First-principles data

With CHGNet 0.3.0 (machine-learned potential), we obtain for rhombohedral CoOsF₆ (R3̄, No. 148) a softest optical mode frequency at q = 0 (negative if unstable) of -62.14 1/cm.
Calculations on the (100) surface of NbNiAl2 (I-4m2) (3.8 Å film) with PBEsol yield a density of states within about 0.2 eV of the Fermi energy of 0.620 states/eV per atom.